Simulation summary

* Na2AlCrO4 in P2/m, double counting: following, kelvin: 600: PBEsol+DMFT at 600 K average long-lived magnetic moment of the Cr atoms from DMFT 2.9 μ_B
* LiCaCrF6 in P-31c, double counting: following, kelvin: 600: PBEsol+DMFT at 600 K average long-lived magnetic moment of the Cr atoms from DMFT 2.9 μ_B